{"formula": "MnFe2SiN4", "sg": "P2221, #17", "xc": "DFT-r2SCAN", "formation energy [eV/atom]": -0.5}
{"formula": "Tl3TaSe4", "sg": "I-43m, #217", "xc": "DFT-PBEsol", "formation energy [eV/atom]": -0.5}
{"formula": "BaBeGe", "sg": "P63/mmc, #194", "xc": "DFT-r2SCAN", "formation energy [eV/atom]": -0.4}
{"formula": "CaCo2Ge2", "sg": "I4/mmm", "xc": "DFT-PBE", "formation energy [eV/atom]": -0.5}